Si: silicon with 3 B added and 1 Si removed, in charge state −1, structure 49ca21 was studied in PBEsol, where its total energy change from the initial state equals -0.89 eV.